tetragonal germanium disulfide (GeS₂) (P4₂/nmc), at 2 GPa; mTASK; hole mass (harmonic mean over directions) 1.170 m_e
orthorhombic Ge₂HfSiO₈ (Pmmm); GGA-PBEsol; hole mass (harmonic mean over directions) 1.740 m_e; shear modulus (Hill average) 127.6 GPa; Young's modulus (Hill average) 325.9 GPa; Poisson's ratio (Hill average) 0.277; longitudinal speed of sound in a polycrystal 7.871 km/s; transverse speed of sound in a polycrystal 4.372 km/s
monoclinic InGaAl₃Sb₅ (Cm), +0.8% biaxial strain in the (001) plane; GGA-PBEsol; hole mass (harmonic mean over directions) 0.107 m_e; energy relative to the unstrained cell 0.928 meV/atom; mean in-plane stress, positive in tension 0.634 GPa
cubic Na₃TeF (Pm3̄m); r²SCAN; hole mass (harmonic mean over directions) 0.828 m_e
orthorhombic strontium pyroniobate (Sr₂Nb₂O₇) (Cmc2₁), -4.5% biaxial strain in the (001) plane, other dimensions held; r²SCAN (remark: doubtful); hole mass (harmonic mean over directions) 2.308 m_e
tetragonal YbFCl (P4/nmm); SCAN (remark: doubtful); hole mass (harmonic mean over directions) 1.250 m_e
monoclinic Pb₂ZrSnO₆ (Pm); r²SCAN; hole mass (harmonic mean over directions) 0.916 m_e
rhombohedral Pb₄ZnSeTe₄ (R3m); AM05; hole mass (harmonic mean over directions) 0.507 m_e
cubic platinum pernitride (PtN₂) (Pa3̄), +0.5% uniaxial strain along [001]; LAK (remark: doubtful); hole mass (harmonic mean over directions) 0.273 m_e
tetragonal Hf₂ZrSiS₈ (P4̄2m); r²SCAN (remark: doubtful); hole mass (harmonic mean over directions) 1.264 m_e
orthorhombic Cd₃Be₂Se₅ (Imm2); SG4; hole mass (harmonic mean over directions) 0.632 m_e; shear modulus (Hill average) 23.05 GPa; Young's modulus (Hill average) 60.95 GPa; Poisson's ratio (Hill average) 0.322; longitudinal speed of sound in a polycrystal 4.020 km/s
monoclinic BaTa₂Se₂S₄ (Cm); rSCAN; hole mass (harmonic mean over directions) 0.542 m_e
CsS3 (P-1); GGA-PBEsol; hole mass (harmonic mean over directions) 1.985 m_e
CsMnBr3 (P63/mmc), -1% biaxial strain in the (0001) plane; GGA-PBEsol (remark: not the ground state; doubtful); hole mass (harmonic mean over directions) 1.049 m_e
monoclinic Ba₂InGaO₅ (Cm), +1% biaxial strain in the (001) plane, other dimensions held; mBJ; hole mass (harmonic mean over directions) 3.944 m_e
triclinic C₄H₁₆B₅NO₁₁ (P1), -0.75% biaxial strain in the (001) plane; HSE12 (remark: doubtful); hole mass (harmonic mean over directions) 6.783 m_e
Cd3Zn3Se5Te (P3m1), +1.6% biaxial strain in the (0001) plane; LDA+U; hole mass (harmonic mean over directions) 0.237 m_e; energy relative to the unstrained cell 3.636 meV/atom; mean in-plane stress, positive in tension 1.565 GPa
K3RbCdP2 (R3m); WC; hole mass (harmonic mean over directions) 2.223 m_e
La2Ti2O7 (P21); GGA-PBEsol; hole mass (harmonic mean over directions) 2.011 m_e
monoclinic BaZrHf₂O₇ (C2), on the lattice of BaZrTi2O7; GGA-PBEsol (remark: doubtful); hole mass (harmonic mean over directions) 2.211 m_e
tetragonal Ba₃GeS₄ (P4/mmm), on the lattice of Ba3SnS4; r²SCAN; hole mass (harmonic mean over directions) 0.400 m_e
monoclinic SrCaBi₄O₈ (Cm); DFT-LDA (remark: doubtful); hole mass (harmonic mean over directions) 1.899 m_e
rhombohedral gallium(II) sulfide (GaS) (R3̄m), -2% biaxial strain in the (10-10) plane; r2SCAN+D3(BJ); hole mass (harmonic mean over directions) 0.414 m_e; energy relative to the unstrained cell 5.434 meV/atom; mean in-plane stress, positive in tension -1.873 GPa
tetragonal MgLi₂SiS₄ (I4̄2m); r²SCAN; hole mass (harmonic mean over directions) 1.461 m_e; median energy of the optical transitions 7.831 eV